r2SCAN meta-GGA run on B4Hf2HgNb (R-3m) finished: volume per atom = 12 Å³ per atom
r2SCAN meta-GGA run on N26Sc19Zr8 (Fm-3m) finished: volume per atom = 12 Å³ per atom